formula  symmetry  system  functional  work function [eV]
intermetallic VWFe₂  -  (110) surface slab, thickness of about 8 Å, with substitution of the outermost Fe by Ru  HSE12s  4.91
tetragonal intermetallic Ru₅Pt₄  I4/mmm  (001)-oriented surface, 3.8 Å thick film  r²SCAN  5.45